Simulation summary

Calculations on LiBiF4 [I41/a] with r2SCAN+rVV10 yield a density of 6.31 g/cm³, an energy above competing phases of 11 meV/atom and a cohesive energy of 4.12 eV/atom. Calculations on Mn3Ni5 [Cmmm] with r²SCAN yield a density of 8.28 g/cm³, an energy above competing phases of 29 meV/atom, a cohesive energy of 4.34 eV/atom and a states at Fermi level of 0.62 per eV per atom. With r²SCAN, we obtain for D022 HfGa3 a density of 9.58 g/cm³, an energy above competing phases of -36 meV/atom and a states at Fermi level of 0.24 per eV per atom. With r²SCAN, we obtain for NaSbTe2 [R-3m, #166] a density of 5.24 g/cm³, an energy above competing phases of -27 meV/atom and a cohesive energy of 2.58 eV/atom. In experiments on NaSbTe2 (cubic, Fm-3m), the density is 5.24 g/cm³ (calculated from lattice parameters; quenched, metastable). With r²SCAN, we obtain for Ba4AsS2 [Cmcm] (no spin) a density of 4.45 g/cm³, a cohesive energy of 4.21 eV/atom and a states at Fermi level of 0.836 per eV per atom. With r²SCAN, we obtain for Ho2NiSi [P21/m] a density of 8.31 g/cm³, an energy above competing phases of 30 meV/atom and a states at Fermi level of 0.32 per eV per atom. With r²SCAN, we obtain for KSbTeO6 [P-31c, #163] a density of 4.48 g/cm³, an energy above competing phases of -77 meV/atom and a cohesive energy of 4.02 eV/atom. With r2SCAN+U, we obtain for the hafnium titanium oxide HfTi3O8 [P2/c, #13] a density of 5.79 g/cm³ and an energy above competing phases of 22 meV/atom. Calculations on Al2SiTe [P-3m1, #164] with r²SCAN yield a density of 3.26 g/cm³, an energy above competing phases of 53 meV/atom and a cohesive energy of 3.71 eV/atom. Calculations on D03 Fe3Al with r²SCAN yield a density of 6.67 g/cm³, an energy above competing phases of 46 meV/atom, a cohesive energy of 4.54 eV/atom and a states at Fermi level of 1.13 per eV per atom. As measured, it has a density of 6.7 g/cm³. Calculations on Heusler Ni2MnSn [Fm-3m] with r²SCAN yield a density of 8.86 g/cm³, an energy above competing phases of 11 meV/atom, a cohesive energy of 4.19 eV/atom and a states at Fermi level of 0.50 per eV per atom. With r2SCAN+rVV10, we obtain for Na3Ag3Sb2 [R-3m] a density of 5.22 g/cm³, an energy above competing phases of 19 meV/atom and a cohesive energy of 2.61 eV/atom. With r2SCAN+rVV10, we obtain for Sr(SH)I [P6_3mc, #186] a density of 3.51 g/cm³, an energy above competing phases of -3 meV/atom and a cohesive energy of 3.63 eV/atom. Calculations on the indium niobium sulfide In2Nb3S6 [R32, #155] with r²SCAN yield a density of 4.68 g/cm³, an energy above competing phases of 6 meV/atom, a cohesive energy of 4.91 eV/atom and a states at Fermi level of 0.27 per eV per atom. Calculations on monoclinic Na3YCl6 [P2_1/c, #14] with r2SCAN+rVV10 yield a density of 2.53 g/cm³, an energy above competing phases of 5 meV/atom and a cohesive energy of 3.93 eV/atom. Calculations on B1 KBr with r2SCAN+rVV10 yield a density of 2.83 g/cm³, an energy above competing phases of -303 meV/atom and a cohesive energy of 3.18 eV/atom. Experiment gives it a density of 2.75 g/cm³ (cubic, specific gravity) and a cohesive energy of 3.08 eV per atom (NaCl type). Calculations on SiSeS [P21/c] with r2SCAN+rVV10 yield a density of 3.08 g/cm³, an energy above competing phases of 5 meV/atom and a cohesive energy of 4.15 eV/atom. Experimentally, SiSeS (phase not stated) has a density of 2.63 g/cm³ (orthorhombic, shock-synthesised). With r2SCAN+rVV10, we obtain for the sodium gallium hydride Na2GaH5 [I4_1/amd, #141] a density of 1.77 g/cm³, an energy above competing phases of 35 meV/atom and a cohesive energy of 2.29 eV/atom. Calculations on the sodium thallium oxide NaTlO [C2/m, #12] with r²SCAN yield a density of 7.13 g/cm³ and a cohesive energy of 3.08 eV/atom. Calculations on the lead tin selenide PbSnSe2 [R-3m, #166] with r²SCAN yield a density of 7.07 g/cm³, an energy above competing phases of 27 meV/atom and a cohesive energy of 3.31 eV/atom. With r²SCAN, we obtain for Ta3WMo intermetallic [C2/m, #12] a density of 16.07 g/cm³, an energy above competing phases of -2 meV/atom, a cohesive energy of 7.63 eV/atom and a states at Fermi level of 0.76 per eV per atom. With r²SCAN, we obtain for SmPtGe2 [Immm] a density of 10.29 g/cm³, an energy above competing phases of -25 meV/atom and a states at Fermi level of 0.28 per eV per atom. Calculations on cubic CdTe with r2SCAN+rVV10 yield a density of 5.75 g/cm³ and a cohesive energy of 2.43 eV/atom. Measurements on it find a density of 5.87 g/cm³ (zincblende) and a cohesive energy of 2.2 eV per atom. Calculations on Ag2Al2SeS3 [C2, #5] with r2SCAN+rVV10 yield a density of 4.25 g/cm³, an energy above competing phases of 3 meV/atom and a cohesive energy of 4.07 eV/atom. Calculations on the strontium nickel aluminum silicide SrNiAl4Si2 [P4/mmm, #123] with r²SCAN yield a density of 3.65 g/cm³, an energy above competing phases of 6 meV/atom, a cohesive energy of 4.19 eV/atom and a states at Fermi level of 0.21 per eV per atom. Calculations on RbK2Au3P2 [R-3m] with r2SCAN+rVV10 yield a density of 6.42 g/cm³, an energy above competing phases of -13 meV/atom and a cohesive energy of 3.21 eV/atom. With r²SCAN, we obtain for SrPd4Si [P6/mmm] a density of 8.19 g/cm³, an energy above competing phases of 32 meV/atom, a cohesive energy of 4.49 eV/atom and a states at Fermi level of 0.38 per eV per atom. Calculations on Bi6TeO12 [R-3, #148] with r2SCAN+rVV10 yield a density of 8.97 g/cm³, an energy above competing phases of 17 meV/atom and a cohesive energy of 4.05 eV/atom. With revTPSS, we obtain for MnRh3 intermetallic [Pm-3m, #221] a density of 11.35 g/cm³ and a states at Fermi level of 1.09 per eV per atom. Calculations on the magnesium cobalt fluoride MgCoF6 [R-3m, #166] (NM calculation) with r2SCAN+U yield a density of 4.04 g/cm³ and a states at Fermi level of 0.682 per eV per atom. With r²SCAN, we obtain for B11 TiAg a density of 7.55 g/cm³, an energy above competing phases of -11 meV/atom, a cohesive energy of 3.83 eV/atom and a states at Fermi level of 0.33 per eV per atom. Calculations on the scandium molybdenum oxide ScMo2O6 [P2_1/c, #14] with r²SCAN yield a density of 5.42 g/cm³, an energy above competing phases of 34 meV/atom, a cohesive energy of 6.17 eV/atom and a states at Fermi level of 0.29 per eV per atom.